crystal, space group, method, result
orthorhombic ordered Ti0.125Zr0.875, "Immm, orthorhombic", MACE-MPA-0 (machine-learned potential), formation energy from the elements 0.09 eV per atom
monoclinic AlO8Ta2Y, "P2, monoclinic", PBEsol, optical absorption threshold at 10 per micron 4.342 eV; reflectance R at λ = 589 nm 15.89 %; real refractive index (589 nm) 2.326; Im(ñ) at 589 nm 0.000; real refractive index (193 nm) 1.940; Im(ñ) at 193 nm 1.155